Computed values

- acetylacetone in its enol form on bare Ru(101̄0), 1.09 intact molecules per nm²: vdW-DF2 d_min(O_ads-Ru_surf) 2.12 Å